| crystal | symmetry | functional | bulk modulus B [GPa] |
|---|---|---|---|
| rhombohedral MgGeS₂ | R3̄m | r²SCAN | 74 |
| tetragonal Ga₂Rh₂Ca | I4/mmm | r²SCAN | 100 |
| HfCuSi | Pnma | r²SCAN | 165 |
| trigonal Ga₃Ni₂ | P3̄m1 | r²SCAN | 141 |
| triclinic BiAs₃O₆ | P1̄ | r2SCAN+rVV10 | 28 |
| orthorhombic Be₄W₃Ti₃Si₂ | Amm2 | r²SCAN | 198 |
| monoclinic ZrO₃H₂ | P2₁/c | r²SCAN | 84 |
| hexagonal LaTlSe₂ | P6₃/mmc | r²SCAN | 38 |